Calculated properties

Formula & Space group & Case & Method & Remark & Result \\
\hline
gaseous TiF4(OH2) & - & name: aquatetrafluorotitanium & G0W0@ωB97X-D3(BJ)//ωB97X-D3(BJ) & not checked against measurements & binding energy of occupied level 1, counted from the highest, with levels of like energy grouped 14.1 eV; binding energy of occupied level 2, counted from the highest, with levels of like energy grouped 14.6 eV; binding energy of occupied level 3, counted from the highest, with levels of like energy grouped 15.0 eV; binding energy of occupied level 4, counted from the highest, with levels of like energy grouped 15.3 eV; binding energy of occupied level 5, counted from the highest, with levels of like energy grouped 15.7 eV; binding energy of occupied level 6, counted from the highest, with levels of like energy grouped 16.2 eV \\
N2 adsorbed on Al/Cu-terminated θ-CuAl2(101) & - & - & rev-vdW-DF2 & this method missed its lab check on binding energies & harmonic-oscillator adsorption free energy at 10 Pa, 200 °C 0.77 eV; harmonic-oscillator adsorption free energy at 10 Pa, 300 °C 0.94 eV; harmonic-oscillator adsorption free energy at 10 Pa, 400 °C 1.10 eV \\
zirconium nitride (ZrN) & No. 225 & [110] tensile deformation with full transverse and shear relaxation & RPBE & not checked against measurements; in r2SCAN an instability sets in before the peak & ε$_{eng}$ at peak tensile stress 30 % \\
zinc-blende ZnS & - & Ta$_\text{i}$ & DD-RSH-CAM & a lower state may be missing; this method missed its lab check on levels & full width at half maximum of the emission band at 300 K for hole capture at charge +1 0.41 eV \\
($\bar{1}$11) facet of monoclinic HfO$_2$, bare before replacement of O by 2 Cl at 3.1 nm⁻² & - & recoil ejection of HfCl from the surface, collective outward surface-normal recoil of 25.31 eV on HfCl with its co-shared ligands, 4 Hf-O, 1 Hf-Cl and 1 Cl-Hf substrate bonds, Hf 2.33 Å below the highest atom, 1.31 nm² cell, 0 K, one trajectory & r2SCAN molecular dynamics & - & potential energy change at 10.63 fs 1.71 eV; potential energy change at 22.72 fs 4.38 eV; potential energy change at 35.86 fs 6.49 eV; potential energy change at 49.74 fs 8.38 eV; potential energy change at 64.61 fs 10.47 eV; potential energy change at 81.33 fs 11.97 eV \\
a-Si$_3$N$_4$ surface at coverages of 4.3 nm⁻² for NH$_2$ and 4.3 nm⁻² for NH & - & etch step (*N)2SiF2 + HF(g) + H2O(g) → (*N)SiF3 + *NH + H2O(g) (HF breaking the Si-N back bond, with H2O as the proton's relay; once the site has reacted with 1 HF), 1.16 nm² slab cell, reaction at the Si with starting bonds of 1.59 and 1.60 Å to F and 1.71 and 1.73 Å to N, of which the 1.71 Å one is cleaved & rev-vdW-DF2//r2SCAN+rVV10 & r2SCAN+rVV10 missed its lab check on barriers; a proton is already shared or passed in the adsorbed state; its edge-sharing tetrahedra may be unusually reactive; one patch of a glass that a learned potential made; one site of one small amorphous model; the surface is metastable, as it has a lower form & activation energy E$_a$ with respect to the adsorbed reactant state 1.44 eV \\
gallium arsenide (GaAs) & No. 216 & substitutional Si on the Ga site at the Ga core of a Lomer dislocation, Burgers vector 1/2⟨110⟩, line along ⟨110⟩, glide plane (001), core structure: 5/7 ring, one defect per 16.0 Å of line & r2SCAN meta-GGA & the crystal between the cell's cores is strongly sheared & shortest bond length of Si at the dislocation core in the +1 charge state 2.31 Å; Löwdin Q(Si), core site, charge state +1 0.39 e; distance of the lowest-energy site from the dislocation core centre, charge state +1 4.4 Å; Voronoi excess volume, before segregation, of its most favourable core site at charge +1 -10.6 % \\
trimethylsilylated α-cristobalite SiO$_2$(101) (2.4 OSiMe3/nm², 2.4 OH/nm²) & - & N atom (in a molecule with no bond to the surface; bonded to 2 C and Zr; one of 4 alike) of intact adsorbed Zr(NEtMe)4, surface coverage 0.61 nm⁻² & PBEsol ΔSCF on r2SCAN+rVV10 geometries & not checked against measurements; one of several forms of this termination & N 1s core-level shift (CLS) referenced to N bonded to 2 C and Zr in a free Zr(NMeEt)4 molecule -0.82 eV \\
Ga$_2$O$_3$ in the amorphous state & - & O atom (bonded to 3 Ga; 3.48 Å from the defect) at an O vacancy (charge +2; the missing O was bonded to 3 Ga; nearest metals Ga at 1.9 Å, Ga at 2.4 Å, Ga at 2.7 Å, Ga at 3.0 Å and Ga at 3.2 Å) & LAK on r2SCAN geometries & such values missed their lab check; a learned potential made the glass & C_Q(¹⁷O) 4.81 MHz \\
adsorbate-free Mo(110) & - & I atom (bonded to Ti, and to 3 Mo of the surface; one of 2 alike) of intact adsorbed TiI4, surface coverage 0.89 nm⁻² & RPBE ΔSCF on r2SCAN+rVV10 geometries & not checked against measurements; partly dissociated, with a bond stretched by over 18%; at best metastable, as a reacted form is lower & core-level I 3d5/2 binding-energy shift (relative to I bonded to Ti in gaseous titanium tetraiodide, after adding the adsorbate-free surface's work function) -1.21 eV \\
corundum (alumina) & - & Pt$_\text{Al}$, charge 0, spin 1/2, about C1 symmetry, nucleus: Pt with 6 O at 2.00 to 2.19 Å, part of the defect and with the most spin & DD-PBE0 on HSE06 geometries & transition-metal guests' couplings missed their lab check; much of the isotropic part may be the PAW potential's error; the orbital term is left out, and may be large & isotropic ¹⁹⁵Pt hyperfine coupling constant A$_{iso}$ -687 MHz \\
vapor-phase GeH$_2$ insertion into a bond of SiH(CH$_3$)$_3$ producing CH$_3$GeH$_2$SiH(CH$_3$)CH$_3$ & - & - & PW6B95-D3(BJ)//ωB97X-D3(BJ) & - & Δ$_r$H(298 K) -150.4 kJ mol⁻¹ \\
bare 4H-SiC(11$\bar{2}$0) & - & surface Si atom (bonded to 3 C, and to Cl of the adsorbate; 0.1 Å below the adsorbate-free surface's top heavy atom; Si-C 1.78 to 1.87 Å, Si-adsorbate Cl 2.21 Å) beside intact adsorbed HfCl4, surface coverage 0.93 nm⁻² & r2SCAN ΔSCF on r2SCAN+rVV10 geometries & its lab check passed, but had no case like this & Si 2p3/2 core-level binding energy (CLBE, from the surface's pre-adsorption vacuum level, aligned to one measured peak) 106.26 eV; E$_B$(Si 2p3/2) − E$_B$(substrate Si 2p3/2) 0.73 eV; Si 2p3/2 core-level shift excluding final-state screening, relative to the same line of the substrate 0.61 eV; Si 2p3/2 final-state shift vs. the substrate line 0.12 eV \\
decomposition of WCl$_5$* to WCl$_4$* + Cl* over silicon-terminated tetragonal WSi$_2$(112) with preadsorbed tungsten (18.5 atoms/nm²) & - & supercell area of 1.24 nm² & harmonic transition-state theory on optB88-vdW//rev-vdW-DF2 & the same calculation in rev-vdW-DF2 missed its lab check on clean surfaces' barriers; an adsorbed state may be short-lived; it may split as it lands; the layer is metastable; the saddle is mainly another motion than the bond's breaking; may be too fast, as any rise to the separated fragments isn't counted; further bonds break past the saddle & lg(k$_{fwd}$/s⁻¹) at 200 °C 11.9; lg(k$_{fwd}$/s⁻¹) at 300 °C 12.1; lg(k$_{fwd}$/s⁻¹) at 400 °C 12.2 \\
[Hf(C$_7$H$_3$NO$_4$)(OH)$_2$(H$_2$O)$_2$] species in an aqueous medium & - & pentagonal bipyramidal, singlet, ligand bound by 2 carboxyl O and 1 ring N; ligand, in any protonation state: dipicolinate & B3LYP-D4/C-PCM with 12 explicit outer waters & - & mean hafnium–carboxyl oxygen bond length 2.208 Å; average Hf–N bond distance to the ligand ring 2.358 Å; average Hf–O(hydroxide) bond length 2.046 Å; average Hf–O$_w$ bond distance 2.228 Å; hydrogen-bond number N$_{HB}$ (donor: solute, acceptor: outer waters) 5; total number of HBs accepted from the outer solvating waters 5 \\
Ni(111) slab with an adatom & - & reaction Ni(CH3COO)* + CH3COOH(g) → Ni(CH3COO)2* + 0.5 H2(g) at the added Ni atom (originally bonded to 3 Ni), 1.30 nm² supercell & rev-vdW-DF2//r2SCAN+rVV10 & not checked against measurements & reaction energy of the ligand's uptake -0.74 eV \\
CH$_3$N(CH)CH adsorbate on the Al/Ru-terminated RuAl(110) facet & - & - & rev-vdW-DF2 & - & nearest surface Ru distance from adsorbate C 1.93 Å; d$_{max}$(C-H) within the adsorbate 1.11 Å; d$_{max}$(C-N) within the adsorbate 1.48 Å \\
hafnium silicate (HfSiO$_4$) & No. 141 & (F$_\text{O}$–H$_\text{i}$) defect complex, charge +1, spin 1/2, about C1 symmetry, nucleus: O with 1 Si at 1.64 Å, 1 H at 1.82 Å and 2 Hf at 2.14 to 2.29 Å, 1.82 Å from the atom with the most spin & PBEsol on HSE06 geometries & this charge is never the stable one & ¹⁷O isotropic hyperfine coupling constant -49.4 MHz; anisotropic part b of the ¹⁷O hyperfine interaction (A∥ = a$_{iso}$ + 2b) -20.0 MHz; ¹⁷O C$_Q$ -2.10 MHz; Voronoi spin population of the atom 0.120 electrons \\
pristine ($\bar{1}$11) facet of m-ZrO$_2$ & - & C atom (in C3H5O2; bonded to 3 H and C) of reacted EtCOOH (split into C3H5O2 (on Zr) and H (on O)), surface coverage 0.75 nm⁻² & HSE06 ΔSCF on r2SCAN+rVV10 geometries & not checked against measurements; other products may be lower & C 1s BE shift relative to the free EtCOOH molecule (C bonded to 3 H and C) -0.84 eV \\
aluminum nitride (AlN) & - & (Ca$_\text{Al}$–Ge$_\text{Al}$) defect complex, charge 0, atom: N with 1 Ge at 1.81 Å, 2 Al at 1.85 to 1.87 Å and 1 Ca at 2.22 Å, 1.8 Å from the defect & HSE06 ΔSCF on r2SCAN geometries & such values missed their lab check & ΔBE(N 1s) vs. defect-free bulk -0.10 eV \\
wurtzite AlN with Y on 25% of the cation sites, with the dopants confined to every second basal plane & - & stress-free, Al36Y12N48 cell, uniform polarization reversal through the layered hexagonal structure & DFT (PBEsol) & not checked against measurements & energy barrier to polarisation reversal, ΔE$_b$ 163.8 meV per formula unit; relative energy of the reversed state (initial state = 0, dopants not redistributed) -0.1 meV per formula unit \\
porous carbon-doped oxide (SiCOH) with a methyl-to-silicon ratio of 2:3 (Si$_{27}$C$_{18}$O$_{45}$H$_{54}$ supercell) & - & reaction Si-CH3 + HBr → Si-Br + CH4 of one molecule with one Si-CH3 bond, attack at the Si of one SiO3C1 unit, 1.84 Å bond picked for low saddle-point energy, leaving C attached to 3 H and 1 Si at 111°, 111° and 111° to this bond & rev-vdW-DF2 on r2SCAN+rVV10 geometries & barely checked against measurements; the glass is a bond-switching model; probably about 0.2 eV too low, to judge by coupled cluster on molecules & barrier height ΔE‡ relative to the infinitely separated molecule and glass 1.31 eV; reaction barrier measured from the molecule's most stable state beside the bond 1.71 eV \\
dysprosium oxide (Dy$_2$O$_3$) & No. 206 & Cr$_\text{i}$ & DD-RSH-CAM & - & closest chromium–oxygen distance, charge state +4 1.75 Å; closest chromium–oxygen distance, charge state +3 2.02 Å; closest chromium–oxygen distance, charge state +2 2.08 Å; closest chromium–oxygen distance, charge state +1 2.31 Å; closest chromium–oxygen distance, charge state 0 1.99 Å \\
amorphous InGaZnO4 of low density (4.75 g/cm³) & - & O atom (of a hydroxyl; neighbours Ga at 2.04 Å (which has 5 O), In at 2.26 Å (5 O), In at 2.42 Å (6 O); H at 0.976 Å; 0.98 Å from the defect) at interstitial H (charge +1; as a hydroxyl; nearest metals Ga at 2.5 Å, In at 2.8 Å, In at 2.9 Å, In at 3.0 Å and In at 3.0 Å), 1 eV broadening, energy scale calibrated to ZnO's measured peak & r2SCAN with a full core hole & such values missed their lab check; a learned potential made the glass; includes a lasting rearrangement of the glass & onset energy of the oxygen K-edge NEXAFS spectrum at the 0.25 Mb level 533.66 eV; intensity-weighted mean energy of the O K-edge absorption (528–548 eV) 539.49 eV; 1st peak energy in O K-XANES (of 2 peaks) 536.8 eV; photon energy of O K-edge absorption peak 2 of 2 545.1 eV \\
non-crystalline In–Ga–Zn oxide with [In]:[Ga]:[Zn] = 4:1:1 & - & In atom (neighbours O at 2.07, 2.09, 2.11, 2.14 and 2.15 Å; nearest metal In at 2.96 Å; 2.2 Å from the defect) at an O vacancy (charge +2; the missing O was bonded to 4 In; nearest metals In at 2.2 Å, In at 2.5 Å, In at 2.5 Å, In at 2.6 Å and In at 3.1 Å) & LAK on r2SCAN geometries & such values missed their lab check, which had only other elements; a learned potential made the glass & C_Q(¹¹⁵In) 176 MHz; asymmetry parameter of the nuclear quadrupole interaction 0.76 \\
Hf$_{0.5}$Zr$_{0.5}$O$_2$/SiO$_2$ bilayer on (001) silicon & - & Si atom (bonded to 3 O at 1.65 to 1.66 Å and 1 Si at 2.49 Å; 1.4 Å from the defect's centre; 2.8 Å into the amorphous SiO2 from the Si/SiO2 interface at the channel's lower face) at an O vacancy (charge 0; 1.7 Å into the amorphous SiO2 from the SiO2/Hf0.5Zr0.5O2 interface nearest the channel's lower face) in a stack & r2SCAN ΔSCF on HSE06 geometries & atoms' shifts narrowly missed their lab check; one small model of the interface; a final state kept from drawing electrons into an empty level; the frozen core made Si's shifts 12% too large in test molecules & change in the same atom's Si 2p binding energy on introducing the defect -0.73 eV \\
Ru(acac)2(CO)$_2$* -> Ru(CH$_3$C(O)CHC(CH$_2$)O)(acac)(CO)$_2$* + H* on Ru(10$\bar{1}$5), B precoverage 10.6 per nm² & - & 1.69 nm² cell, acac: acetylacetonate & harmonic transition-state theory on optB88-vdW//rev-vdW-DF2 & the same calculation in rev-vdW-DF2 missed its lab check on clean surfaces' barriers; the surface itself rearranges; the search may have missed a lower arrangement of the layer; may be too fast, as any rise to the separated fragments isn't counted & lg(k$_{fwd}$/s⁻¹) at 200 °C 8.7; lg(k$_{fwd}$/s⁻¹) at 300 °C 9.4; lg(k$_{fwd}$/s⁻¹) at 400 °C 10.0 \\
amorphous Ga-Zn oxide (Ga:Zn = 1:5) & - & O atom (bonded to 1 Ga and 3 Zn; 2.86 Å from the defect) at interstitial H (charge +1; as a hydroxyl; nearest metals Ga at 2.5 Å, Zn at 2.6 Å, Zn at 2.9 Å, Zn at 2.9 Å and Zn at 3.0 Å) & r2SCAN meta-GGA & not checked against measurements; a learned potential made the glass; without the cell's charged background, about 0.2 eV higher per unit of positive charge; with the core hole its sign may differ & ΔE$_B$(O 1s, initial state) with respect to the pristine-film O average 0.19 eV; initial-state O 1s core-level binding energy shift relative to the same atom in the defect-free structure 0.13 eV \\
an N vacancy with added F near the interface of Al2SiO5 on GaN(0001) & - & 1.5 Å into the GaN from interface 1, the Ga face, (0001), of GaN against Al2SiO5 & r2SCAN meta-GGA & one site in one model; the defect moves or rebonds away from this site; includes a wider rearrangement of the stack; not checked against measurements & passivation energy referenced to molecular F$_2$ (negative = exothermic, E$_F$ at mid-gap of GaN) -2.54 eV; passivation energy ΔE$_{pass}$ with HF as precursor and 1/2 H$_2$ as by-product (negative = exothermic), E$_F$ at midgap of GaN 0.28 eV \\
gaseous VCp(OH) & - & name: (cyclopentadienyl)(hydroxo)vanadium & G0W0@ωB97X-D3(BJ)//ωB97X-D3(BJ) & not checked against measurements & binding energy of occupied level 13, counted from the highest, with levels of like energy grouped 27.1 eV; binding energy of occupied level 14, counted from the highest, with levels of like energy grouped 28.2 eV; binding energy of occupied level 15, counted from the highest, with levels of like energy grouped 29.3 eV \\
IrCl on the Al/Ir-terminated (110) surface of IrAl at an initial I coverage of 4.9 atoms nm⁻² & - & supercell area of 1.02 nm² & r2SCAN+rVV10//rev-vdW-DF2 & the same calculation in rev-vdW-DF2 missed its lab check on clean surfaces & E$_{form}$ (ref. Ir(s), HCl(g), H$_2$(g)) -0.03 eV; ΔE$_{ads}$ relative to the clean surface (positive = weaker adsorption) -0.14 eV \\
Ag-doped monoclinic Hf$_{0.5}$Zr$_{0.5}$O$_2$ (P21/c) with Ag on 6.25% of cation sites and charge-compensating vacancies on 4.69% of O sites & - & σ = 0, single SQS configuration, Hf$_{15}$Zr$_{15}$Ag$_2$O$_{61}$ & HSE06 hybrid DFT & not checked against measurements & shortest edge length of the pseudo-cubic unit cell 5.143 Å; second-longest pseudocubic lattice parameter 5.190 Å; long-axis lattice parameter of the pseudocubic cell 5.325 Å \\